Simulation summary

formula	symmetry	case	method	remark	result
Mo2IrO6	P-3m1	under an applied pressure of 5 GPa	DFT (PBEsol)	not the ground state	density of states within about 0.2 eV of the Fermi level 0.350 states/eV per atom; spin polarisation near the Fermi level -48.40 %; largest spin moment on one atom 1.266 μB
Ti5Co2	C2/c	-	r2SCAN meta-GGA	-	shortest distance from Co to its first shell of neighbours 2.302 Å; longest distance from Co to its first shell of neighbours 2.909 Å